Computed values

Co2IrSi3 (P4/mmm) by WC -> density of states within about 0.2 eV of the Fermi energy 0.665 states/eV per atom
Sr6AlFeO2 (Fm-3m), -1.5% uniaxial strain along [111] by GGA-PBEsol -> density of states within about 0.2 eV of the Fermi energy 1.105 states/eV per atom, electron spin polarization in an energy window around E_F -60.61 %, maximum local spin moment 2.752 μ_B, strain energy 1.338 meV per atom, uniaxial normal stress (compression negative) -1.136 GPa
In2AuTi (P4/mmm), -3.6% uniaxial strain along [001] by HSE -> density of states within about 0.2 eV of the Fermi energy 0.420 states/eV per atom, ⟨v_F⟩ 5.235 10⁵ m/s, strain energy 8.794 meV per atom, uniaxial normal stress (compression negative) -4.130 GPa
PtHfSe3Te (P3m1), +1.5% biaxial strain in the (0001) plane by optB88-vdW -> density of states within about 0.2 eV of the Fermi energy 0.134 states/eV per atom, strain energy 4.716 meV per atom, average of the two in-plane principal stresses (tension taken as positive) 1.935 GPa
Zn2IrSr (R3m), -4.5% biaxial strain in the (0001) plane by DFT-LDA -> density of states within about 0.2 eV of the Fermi energy 0.413 states/eV per atom, ⟨v_F⟩ 4.043 10⁵ m/s
ordered Ge1.5Si1.5C (Cm) by MS0 -> density of states within about 0.2 eV of the Fermi energy 0.047 states/eV per atom
Sr3In4 (Immm) by r2SCAN+SOC -> density of states within about 0.2 eV of the Fermi energy 0.464 states/eV per atom
FeB2 (iron diboride) (P6/mmm), on the lattice of MoB2 by GGA-PBEsol -> density of states within about 0.2 eV of the Fermi energy 0.679 states/eV per atom, ⟨v_F⟩ 3.078 10⁵ m/s, electron spin polarization in an energy window around E_F -2.89 %, maximum local spin moment 2.624 μ_B
A15 IrV3, -1.5% uniaxial strain along [001] by GGA-PBEsol -> density of states within about 0.2 eV of the Fermi energy 0.665 states/eV per atom, strain energy 4.018 meV per atom, uniaxial normal stress (compression negative) -6.467 GPa
rock-salt AlAs (Fm-3m) by HSE -> density of states within about 0.2 eV of the Fermi energy 0.306 states/eV per atom, ⟨v_F⟩ 8.664 10⁵ m/s
Sn2Pd (Fm-3m) by GGA-PBEsol -> density of states within about 0.2 eV of the Fermi energy 0.383 states/eV per atom, ⟨v_F⟩ 9.646 10⁵ m/s, Voigt–Reuss–Hill shear modulus 22.63 GPa, polycrystalline Young's modulus (Hill) 62.81 GPa, second-order elastic constant C11 127.0 GPa, second-order elastic constant C12 76.18 GPa
GaZnY2 (Amm2) by r2SCAN+SOC -> density of states within about 0.2 eV of the Fermi energy 0.857 states/eV per atom, ⟨v_F⟩ 2.979 10⁵ m/s
NiMo3Nb4 (Pmmm) by GGA-PBEsol -> density of states within about 0.2 eV of the Fermi energy 0.933 states/eV per atom, Voigt–Reuss–Hill shear modulus 75.31 GPa, polycrystalline Young's modulus (Hill) 203.1 GPa, Hill-averaged Poisson ratio 0.348, polycrystalline longitudinal sound velocity 5.854 km s⁻¹, transverse elastic wave velocity in the polycrystal 2.826 km s⁻¹
MnCr2Zr (F-43m) by BEEF-vdW -> density of states within about 0.2 eV of the Fermi energy 0.800 states/eV per atom, ⟨v_F⟩ 3.602 10⁵ m/s, Voigt–Reuss–Hill shear modulus 64.47 GPa, polycrystalline Young's modulus (Hill) 173.6 GPa, second-order elastic constant C11 352.2 GPa, second-order elastic constant C12 105.5 GPa
Cd4Li5 (P-3m1), on the lattice of Li5In4 by HSE -> density of states within about 0.2 eV of the Fermi energy 0.337 states/eV per atom
Ru2LaGe2 (I4/mmm) by optB88-vdW -> density of states within about 0.2 eV of the Fermi energy 0.461 states/eV per atom
GaCa3O (Pm-3m), +1.6% biaxial strain in the (001) plane by GGA-PBEsol -> density of states within about 0.2 eV of the Fermi energy 0.708 states/eV per atom
Na2Te5 (C2/m) by GGA-PBEsol -> density of states within about 0.2 eV of the Fermi energy 0.148 states/eV per atom
NbZrSe4 (I-4m2), -0.5% uniaxial strain along [001] by GGA-PBEsol -> density of states within about 0.2 eV of the Fermi energy 0.388 states/eV per atom, directionally averaged bare plasma frequency 3.082 eV, Drude plasma frequency for light polarized in the basal plane 3.367 eV, ρ × λ (directional average) 24.93 10⁻¹⁶ Ω m², ρλ figure of merit for basal-plane transport 21.09 10⁻¹⁶ Ω m², product of resistivity and electron mean free path along the c direction 39.27 10⁻¹⁶ Ω m²
Ti2MoNi (P4/mmm) by r2SCAN+rVV10 -> density of states within about 0.2 eV of the Fermi energy 0.868 states/eV per atom, ⟨v_F⟩ 3.198 10⁵ m/s
NiMoNb2 (P4/mmm) by M06-SX -> density of states within about 0.2 eV of the Fermi energy 0.504 states/eV per atom, ⟨v_F⟩ 5.426 10⁵ m/s
La3Ga2 (I4/mmm), -1.5% biaxial strain in the (001) plane by SCAN+rVV10 -> density of states within about 0.2 eV of the Fermi energy 1.004 states/eV per atom, strain energy 1.998 meV per atom, average of the two in-plane principal stresses (tension taken as positive) -0.713 GPa
V4MoC4 (I4/m) by SG4 -> density of states within about 0.2 eV of the Fermi energy 0.472 states/eV per atom
Y3PdZn2 (P-3m1) by OFR2 -> density of states within about 0.2 eV of the Fermi energy 0.545 states/eV per atom
Sr2Ag3In (Cm), at 1 GPa by DFT-LDA -> density of states within about 0.2 eV of the Fermi energy 0.595 states/eV per atom
GaIrCaSi (R3m) by GGA-PBEsol -> density of states within about 0.2 eV of the Fermi energy 0.487 states/eV per atom, ⟨v_F⟩ 6.174 10⁵ m/s, Voigt–Reuss–Hill shear modulus 42.78 GPa, polycrystalline Young's modulus (Hill) 111.0 GPa, second-order elastic constant C11 193.2 GPa, second-order elastic constant C12 105.1 GPa
Ga2Cd3ZnSr2Si2 (C2) by HISS -> density of states within about 0.2 eV of the Fermi energy 0.193 states/eV per atom
Au2TlSb (Pm) by GGA-PBEsol -> density of states within about 0.2 eV of the Fermi energy 0.363 states/eV per atom, Voigt–Reuss–Hill shear modulus 17.02 GPa, polycrystalline Young's modulus (Hill) 47.79 GPa, Hill-averaged Poisson ratio 0.404, polycrystalline longitudinal sound velocity 2.807 km s⁻¹, transverse elastic wave velocity in the polycrystal 1.125 km s⁻¹
L12 SnNi3 by SOGGA -> density of states within about 0.2 eV of the Fermi energy 0.694 states/eV per atom, ⟨v_F⟩ 1.511 10⁵ m/s, directionally averaged bare plasma frequency 1.728 eV, ρ × λ (directional average) 26.44 10⁻¹⁶ Ω m²
PbGeSi4 (P3m1) by GGA-PBEsol -> density of states within about 0.2 eV of the Fermi energy 0.142 states/eV per atom, Voigt–Reuss–Hill shear modulus 37.13 GPa, polycrystalline Young's modulus (Hill) 94.21 GPa, second-order elastic constant C11 117.5 GPa, second-order elastic constant C12 46.81 GPa, second-order elastic constant C13 35.56 GPa
Ti2Zr2GeSi (P4mm) by HISS -> density of states within about 0.2 eV of the Fermi energy 0.612 states/eV per atom, Voigt–Reuss–Hill shear modulus 69.61 GPa, polycrystalline Young's modulus (Hill) 179.9 GPa, second-order elastic constant C11 207.1 GPa, second-order elastic constant C12 104.8 GPa, second-order elastic constant C13 96.97 GPa
BiTl4Sb3 (I4/mmm) by v2-sregTM -> density of states within about 0.2 eV of the Fermi energy 0.532 states/eV per atom